Computed values

monoclinic Ca₂Zn₂Ga₃ intermetallic (space group C2/m, #12) | r²SCAN | mean Bader atomic volume of calcium: 14.8 Å^3 | mean Bader atomic volume of zinc: 21.5 Å^3 | mean Bader atomic volume of gallium: 22.8 Å^3
triclinic C₂₀H₂₈Cu₃N₄O₁₆ (space group P1̄, #2) | r²SCAN+rVV10 | mean Bader atomic volume of nitrogen: 12.7 Å^3 | mean Bader atomic volume of hydrogen: 4.5 Å^3 | mean Bader atomic volume of copper: 9.5 Å^3 | mean Bader atomic volume of carbon: 8.4 Å^3 | mean Bader atomic volume of oxygen: 16.9 Å^3